With r²SCAN, we obtain for Hg₃LaSi [Fmm2] a lattice constant a of 6.381 Å, a lattice constant b of 6.410 Å, a lattice constant c of 11.57 Å, a density of 10.79 g/cm³, a mean distance to the nearest neighbour of 2.769 Å and a mean distance from Hg to its 4 nearest neighbours of 2.790 Å.